Q: What does r2SCAN give for MgSc₂S₃ [Pnma]?
A: The Im ε_inter at ħω = 0.5 eV is 32, the Im ε_inter at ħω = 0.75 eV is 23, the Im ε_inter at ħω = 1 eV is 8.3, the Im ε_inter at ħω = 1.25 eV is 4.5, the Im ε_inter at ħω = 1.5 eV is 3.7 and the Im ε_inter at ħω = 2 eV is 2.2.

Task: estimate the r2SCAN result for CsHIF7 [P-1].
Answer: effective mass of electrons 7.70 m₀

Q: What does HSE06 give for Na2Cu2F5 [C2/m]?
A: The maximum absolute site-projected moment within Cu spheres is 0.42 Bohr magnetons.

Task: estimate the r2SCAN result for HfCuZn [P6̄2m].
Answer: Cu–Zn nearest-neighbor distance 2.48 Å and Hf–Cu nearest-neighbor distance 2.71 Å

Task: estimate the r2SCAN result for Mg₃Pd₄Au [Pmmm].
Answer: mean Bader basin volume V_Bader of Mg 5.6 Å3, mean Bader basin volume V_Bader of Pd 22.4 Å3 and mean Bader basin volume V_Bader of Au 20.1 Å3

Task: estimate the r²SCAN+rVV10 shifted to the HSE06 gap result for LiBaLaSe₃ [Cmcm].
Answer: computed absorption onset energy minus bandgap 0.49 eV, direct absorption onset at α = 10 μm⁻¹ 3.77 eV, direct contribution to the absorption coefficient at 589 nm 0.00 per μm and η_max of an ideal 0.5 μm thick solar cell (direct transitions only) 5.1 %

Task: estimate the r²SCAN+rVV10 result for C₁₂H₁₄BiBr₅N₂ [P2₁/c].
Answer: energy above the convex hull 163 meV atom⁻¹, atomisation energy per atom 4.46 eV/atom, ρ 2.81 g/cm^3 and formation energy with SOC -0.190 eV/atom

Task: estimate the r2SCAN result for Rb₂AgCdF₆ [I4/mmm].
Answer: mean Bader basin volume V_Bader of Rb 25.7 Å3, mean Bader basin volume V_Bader of Ag 14.7 Å3, mean Bader basin volume V_Bader of Cd 13.6 Å3 and mean Bader basin volume V_Bader of F 15.4 Å3